{"compound": "amorphous mixed oxide of indium, gallium and zinc in the atomic proportions 5:1:6", "system": "O atom (bonded to 2 In and 2 Zn at 2.09 to 2.26 Å), non-defective cell, melt-quench realization 5", "method": "r2SCAN", "remark": "such values missed their lab check; a learned potential made the glass", "quadrupole coupling C_Q of ¹⁷O [MHz]": 4.57, "field-gradient asymmetry η": 0.80}
{"compound": "a-Ga-Zn-O (cation ratio Ga:Zn = 1:1)", "system": "O atom (bonded to 2 Ga and 1 Zn; 3.35 Å from the defect) at an O vacancy holding one H (charge +1; as H on metal; the missing O was bonded to 2 Ga and 2 Zn; nearest metals Ga at 1.8 Å, Ga at 2.1 Å, Zn at 2.4 Å, Zn at 2.4 Å and Zn at 3.5 Å)", "method": "LAK on r²SCAN geometries", "remark": "such values missed their lab check; a learned potential made the glass", "quadrupole coupling C_Q of ¹⁷O [MHz]": 2.18}
{"compound": "InGaZnO4 (amorphous)", "system": "O atom (bonded to 3 In; 3.11 Å from the defect) (the lower in coupling of 2 such) at an O vacancy with one H 2.6 Å away (charge -1; as H on metal; the missing O was bonded to 1 In, 1 Ga and 1 Zn; the metals nearest to the vacant site are In at 1.5 Å, Ga at 1.6 Å, Ga at 2.6 Å, Ga at 3.5 Å and Ga at 3.6 Å)", "method": "r2SCAN", "remark": "such values missed their lab check; a learned potential made the glass; the structure isn't a minimum in HSE06; metals trap two of the electrons, and in HSE06 such forms are almost never as stable as charge +1", "quadrupole coupling C_Q of ¹⁷O [MHz]": 4.87, "field-gradient asymmetry η": 0.35}
{"compound": "a-In-Ga-O (cation ratio In:Ga = 3:1)", "system": "O atom (bonded to 4 In; 2.86 Å from the defect) at interstitial H (charge -1; as H on metal; nearest metals In at 1.8 Å, In at 2.1 Å, In at 2.8 Å, In at 2.9 Å and In at 3.5 Å)", "method": "r2SCAN", "remark": "such values missed their lab check; a learned potential made the glass; usually not the lowest form at this charge", "quadrupole coupling C_Q of ¹⁷O [MHz]": 1.82, "field-gradient asymmetry η": 0.18}
{"compound": "amorphous mixed oxide of indium, gallium and zinc in the atomic proportions 2:1:3", "system": "O atom (bonded to 1 Ga and 4 Zn at 1.85 to 2.41 Å), non-defective cell, melt-quench realization 4", "method": "r2SCAN", "remark": "such values missed their lab check; a learned potential made the glass", "quadrupole coupling C_Q of ¹⁷O [MHz]": -1.56, "field-gradient asymmetry η": 0.72}
{"compound": "In2O3 (amorphous)", "system": "O atom (bonded to 3 In; 2.92 Å from the defect) at an O vacancy with one H 3.8 Å away (charge -1; as H on metal; the missing O was bonded to 3 In; the metals nearest to the vacant site are In at 1.8 Å, In at 1.9 Å, In at 2.2 Å, In at 3.5 Å and In at 3.5 Å)", "method": "LAK on r²SCAN geometries", "remark": "such values missed their lab check; a learned potential made the glass; it may ionize in a larger cell; metals trap two of the electrons, and in HSE06 such forms are almost never as stable as charge +1", "quadrupole coupling C_Q of ¹⁷O [MHz]": 4.80}
{"compound": "amorphous In-Ga oxide (In:Ga = 2:1)", "system": "O atom (bonded to 3 In; 3.32 Å from the defect) at an O vacancy (charge 0; the missing O was bonded to 1 In and 2 Ga; nearest metals In at 1.5 Å, Ga at 1.9 Å, In at 3.2 Å, Ga at 3.2 Å and Ga at 3.4 Å)", "method": "r2SCAN", "remark": "such values missed their lab check; a learned potential made the glass; includes a lasting rearrangement of the glass", "quadrupole coupling C_Q of ¹⁷O [MHz]": 5.28, "field-gradient asymmetry η": 0.34}
{"compound": "amorphous Ga-Zn oxide (Ga:Zn = 5:1)", "system": "O atom (bonded to 3 Ga at 1.83 to 1.95 Å) (the 2nd highest in coupling of 3 such), defect-free, quenched sample 4", "method": "HSE06 on r²SCAN geometries", "remark": "such values missed their lab check; a learned potential made the glass", "quadrupole coupling C_Q of ¹⁷O [MHz]": 5.40}
{"compound": "amorphous In-Ga oxide (In:Ga = 1:5)", "system": "O atom (bonded to 3 Ga; 2.79 Å from the defect) at an O vacancy holding one H (charge +1; as H on metal; the missing O was bonded to 3 Ga; nearest metals Ga at 1.9 Å, Ga at 2.1 Å, Ga at 2.4 Å, Ga at 3.4 Å and Ga at 3.6 Å)", "method": "LAK on r²SCAN geometries", "remark": "such values missed their lab check; a learned potential made the glass; includes a lasting rearrangement of the glass", "quadrupole coupling C_Q of ¹⁷O [MHz]": 5.11}
{"compound": "amorphous In-Ga-Zn oxide (In:Ga:Zn = 2:3:1)", "system": "O atom (bonded to 2 Ga and 1 Zn; 2.83 Å from the defect) at an O vacancy holding one H (charge +1; as H on metal; the missing O was bonded to 1 In and 2 Ga; nearest metals Ga at 1.8 Å, In at 1.9 Å, Ga at 2.8 Å, Ga at 3.3 Å and Ga at 3.4 Å)", "method": "HSE06 on r²SCAN geometries", "remark": "such values missed their lab check; a learned potential made the glass", "quadrupole coupling C_Q of ¹⁷O [MHz]": 5.31}
{"compound": "amorphous In-Zn oxide (In:Zn = 2:1)", "system": "O atom (bonded to 3 In at 2.03 to 2.13 Å), defect-free, quenched sample 6", "method": "HSE06 on r²SCAN geometries", "remark": "such values missed their lab check; a learned potential made the glass", "quadrupole coupling C_Q of ¹⁷O [MHz]": 5.17}
{"compound": "amorphous mixed oxide of indium, gallium and zinc in the atomic proportions 2:1:2", "system": "O atom (bonded to 1 In, 1 Ga and 2 Zn at 1.88 to 2.22 Å), non-defective cell, melt-quench realization 6", "method": "HSE06 on r²SCAN geometries", "remark": "such values missed their lab check; a learned potential made the glass", "quadrupole coupling C_Q of ¹⁷O [MHz]": -1.07}
{"compound": "amorphous In-Ga-Zn oxide (In:Ga:Zn = 1:4:1)", "system": "O atom (bonded to 1 In and 2 Ga; 3.43 Å from the defect) at an O vacancy with one H 2.6 Å away (charge -1; as H on metal; the missing O was bonded to 1 In and 2 Ga; the metals nearest to the vacant site are Ga at 1.4 Å, In at 1.9 Å, Ga at 2.1 Å, Zn at 3.1 Å and Ga at 3.4 Å)", "method": "LAK on r²SCAN geometries", "remark": "such values missed their lab check; a learned potential made the glass; metals trap two of the electrons, and in HSE06 such forms are almost never as stable as charge +1", "quadrupole coupling C_Q of ¹⁷O [MHz]": 4.88}
{"compound": "a-In-Zn-O (cation ratio In:Zn = 1:1)", "system": "O atom (bonded to 2 In and 2 Zn; 3.43 Å from the defect) at an O vacancy (charge +2; the missing O was bonded to 4 In; nearest metals In at 2.3 Å, In at 2.5 Å, In at 2.7 Å, In at 2.8 Å and Zn at 3.1 Å)", "method": "LAK on r²SCAN geometries", "remark": "such values missed their lab check; a learned potential made the glass; includes a lasting rearrangement of the glass", "quadrupole coupling C_Q of ¹⁷O [MHz]": 4.10}
{"compound": "amorphous mixed oxide of indium, gallium and zinc in the atomic proportions 1:3:2", "system": "O atom (bonded to 1 In and 2 Ga; 3.41 Å from the defect) at interstitial H (charge -1; as a hydroxyl; nearest metals Ga at 2.4 Å, Ga at 2.7 Å, Ga at 2.7 Å, In at 2.7 Å and In at 2.8 Å)", "method": "r2SCAN", "remark": "such values missed their lab check; a learned potential made the glass; metals trap two of the electrons, and in HSE06 such forms are almost never as stable as charge +1", "quadrupole coupling C_Q of ¹⁷O [MHz]": 4.55, "field-gradient asymmetry η": 0.84}
{"compound": "a-In-Zn-O (cation ratio In:Zn = 5:1)", "system": "O atom (bonded to 3 In; 1.79 Å from the defect) at interstitial H (charge +1; as a hydroxyl; nearest metals Zn at 2.4 Å, In at 2.6 Å, In at 2.7 Å, In at 3.0 Å and In at 3.1 Å)", "method": "HSE06 on r²SCAN geometries", "remark": "such values missed their lab check; a learned potential made the glass", "quadrupole coupling C_Q of ¹⁷O [MHz]": 4.26}
{"compound": "amorphous Ga-Zn oxide (Ga:Zn = 1:2)", "system": "O atom (bonded to 1 Ga and 2 Zn at 1.82 to 1.92 Å), defect-free, quenched sample 4", "method": "r2SCAN", "remark": "such values missed their lab check; a learned potential made the glass", "quadrupole coupling C_Q of ¹⁷O [MHz]": 5.64, "field-gradient asymmetry η": 0.27}
{"compound": "amorphous In-Zn oxide (In:Zn = 1:5)", "system": "O atom (bonded to 1 In and 2 Zn; 3.75 Å from the defect) at an O vacancy (charge 0; the missing O was bonded to 4 Zn; nearest metals Zn at 1.7 Å, Zn at 1.7 Å, Zn at 1.8 Å, Zn at 2.4 Å and Zn at 3.2 Å)", "method": "r2SCAN", "remark": "such values missed their lab check; a learned potential made the glass", "quadrupole coupling C_Q of ¹⁷O [MHz]": -3.92, "field-gradient asymmetry η": 0.73}
{"compound": "amorphous mixed oxide of indium, gallium and zinc in the atomic proportions 3:2:1", "system": "O atom (bonded to 1 In and 2 Ga at 1.91 to 2.29 Å), non-defective cell, melt-quench realization 4", "method": "HSE06 on r²SCAN geometries", "remark": "such values missed their lab check; a learned potential made the glass; the sign means little, as η is near 1", "quadrupole coupling C_Q of ¹⁷O [MHz]": 4.64}
{"compound": "a-Ga-Zn-O (cation ratio Ga:Zn = 1:5)", "system": "O atom (of a hydroxyl; neighbours Zn at 1.99 Å (which has 4 O), Zn at 1.99 Å (4 O), Zn at 2.03 Å (4 O); H at 0.966 Å; 0.97 Å from the defect) at an O vacancy holding two H (charge +2; as one H on metal and a hydroxyl; the missing O was bonded to 2 Ga and 1 Zn; nearest metals Ga at 1.7 Å, Zn at 2.0 Å, Ga at 2.9 Å, Zn at 3.0 Å and Ga at 3.3 Å)", "method": "HSE06 on r²SCAN geometries", "remark": "such values missed their lab check; a learned potential made the glass", "quadrupole coupling C_Q of ¹⁷O [MHz]": -6.42, "field-gradient asymmetry η": 0.06}
{"compound": "amorphous mixed oxide of indium, gallium and zinc in the atomic proportions 1:1:4", "system": "O atom (bonded to 2 In and 2 Zn; 3.24 Å from the defect) at an O vacancy holding one H (charge +1; as H on metal; the missing O was bonded to 2 In and 2 Zn; nearest metals In at 1.9 Å, Zn at 2.0 Å, Zn at 2.2 Å, In at 3.0 Å and Ga at 3.0 Å)", "method": "HSE06 on r²SCAN geometries", "remark": "such values missed their lab check; a learned potential made the glass", "quadrupole coupling C_Q of ¹⁷O [MHz]": -2.45}
{"compound": "amorphous mixed oxide of indium, gallium and zinc in the atomic proportions 1:1:2", "system": "O atom (bonded to 1 In, 1 Ga and 1 Zn; to 1 In, 1 Ga and 2 Zn without the defect; 3.33 Å from the defect) at interstitial H (charge -1; as H on metal; nearest metals Zn at 1.6 Å, Ga at 1.8 Å, Zn at 2.9 Å, Ga at 3.0 Å and Ga at 3.3 Å)", "method": "r2SCAN", "remark": "such values missed their lab check; a learned potential made the glass; usually not the lowest form at this charge; includes a lasting rearrangement of the glass", "quadrupole coupling C_Q of ¹⁷O [MHz]": 4.50, "field-gradient asymmetry η": 0.03}
{"compound": "Ga2O3 (amorphous)", "system": "O atom (bonded to 3 Ga; 2.89 Å from the defect) (the higher in coupling of 2 such) at an O vacancy holding one H (charge +1; as H on metal; the missing O was bonded to 3 Ga; nearest metals Ga at 1.7 Å, Ga at 1.9 Å, Ga at 2.8 Å, Ga at 2.9 Å and Ga at 3.2 Å)", "method": "HSE06 on r²SCAN geometries", "remark": "such values missed their lab check; a learned potential made the glass", "quadrupole coupling C_Q of ¹⁷O [MHz]": 6.59}
{"compound": "amorphous mixed oxide of indium, gallium and zinc in the atomic proportions 3:1:1", "system": "O atom (bonded to 3 In and 1 Zn; 3.95 Å from the defect) at an O vacancy holding one H (charge +1; as H on metal; the missing O was bonded to 3 In and 1 Zn; nearest metals In at 2.1 Å, In at 2.2 Å, Zn at 2.2 Å, In at 2.4 Å and Ga at 2.9 Å)", "method": "LAK on r²SCAN geometries", "remark": "such values missed their lab check; a learned potential made the glass", "quadrupole coupling C_Q of ¹⁷O [MHz]": -1.05}
{"compound": "amorphous In-Zn oxide (In:Zn = 1:3)", "system": "O atom (bonded to 1 In and 3 Zn; 2.88 Å from the defect) at an O vacancy (charge 0; the missing O was bonded to 2 In and 2 Zn; nearest metals Zn at 1.8 Å, In at 2.2 Å, In at 2.2 Å, Zn at 2.4 Å and Zn at 3.1 Å)", "method": "r2SCAN", "remark": "such values missed their lab check; a learned potential made the glass; it may ionize in a larger cell", "quadrupole coupling C_Q of ¹⁷O [MHz]": 1.58, "field-gradient asymmetry η": 0.61}
{"compound": "a-In-Zn-O (cation ratio In:Zn = 1:2)", "system": "O atom (bonded to 3 In and 1 Zn; 2.17 Å from the defect) at interstitial H (charge +1; as a hydroxyl; nearest metals Zn at 2.4 Å, Zn at 2.5 Å, In at 2.7 Å, In at 2.7 Å and Zn at 3.0 Å)", "method": "HSE06 on r²SCAN geometries", "remark": "such values missed their lab check; a learned potential made the glass", "quadrupole coupling C_Q of ¹⁷O [MHz]": 1.95}
{"compound": "amorphous mixed oxide of indium, gallium and zinc in the atomic proportions 1:3:6", "system": "O atom (bonded to 1 Ga and 2 Zn; 2.40 Å from the defect) at an O vacancy holding two H (charge 0; as two H on metals; the missing O was bonded to 1 Ga and 3 Zn; nearest metals Ga at 1.6 Å, Zn at 2.1 Å, Zn at 2.2 Å, Zn at 2.7 Å and Zn at 3.4 Å)", "method": "r2SCAN", "remark": "such values missed their lab check; a learned potential made the glass", "quadrupole coupling C_Q of ¹⁷O [MHz]": 6.08, "field-gradient asymmetry η": 0.75}
{"compound": "a-Ga-Zn-O (cation ratio Ga:Zn = 2:1)", "system": "O atom (bonded to 1 Ga and 2 Zn; to 1 Ga and 3 Zn without the defect; 3.00 Å from the defect) at an O vacancy with one H 2.5 Å away (charge -1; as H on metal; the missing O was bonded to 2 Ga and 2 Zn; the metals nearest to the vacant site are Zn at 1.6 Å, Ga at 2.1 Å, Ga at 2.2 Å, Zn at 2.4 Å and Ga at 3.6 Å)", "method": "r2SCAN", "remark": "such values missed their lab check; a learned potential made the glass; metals trap two of the electrons", "quadrupole coupling C_Q of ¹⁷O [MHz]": 4.28, "field-gradient asymmetry η": 0.69}
{"compound": "amorphous In-Ga oxide (In:Ga = 1:1)", "system": "O atom (bonded to 2 In and 2 Ga; 3.36 Å from the defect) at an O vacancy (charge 0; the missing O was bonded to 3 In and 1 Ga; nearest metals In at 1.7 Å, In at 2.0 Å, In at 2.4 Å, Ga at 2.4 Å and Ga at 3.4 Å)", "method": "HSE06 on r²SCAN geometries", "remark": "such values missed their lab check; a learned potential made the glass", "quadrupole coupling C_Q of ¹⁷O [MHz]": -2.12}
{"compound": "amorphous mixed oxide of indium, gallium and zinc in the atomic proportions 10:1:1", "system": "O atom (bonded to 4 In; 3.53 Å from the defect) at interstitial H (charge +1; as a hydroxyl; nearest metals Zn at 2.5 Å, In at 2.8 Å, In at 2.9 Å, In at 2.9 Å and In at 3.0 Å)", "method": "LAK on r²SCAN geometries", "remark": "such values missed their lab check; a learned potential made the glass", "quadrupole coupling C_Q of ¹⁷O [MHz]": 0.57}
{"compound": "amorphous mixed oxide of indium, gallium and zinc in the atomic proportions 4:1:1", "system": "O atom (bonded to 3 In at 2.03 to 2.13 Å) (the lower in coupling of 2 such), non-defective cell, melt-quench realization 7", "method": "r2SCAN", "remark": "such values missed their lab check; a learned potential made the glass", "quadrupole coupling C_Q of ¹⁷O [MHz]": 5.30, "field-gradient asymmetry η": 0.50}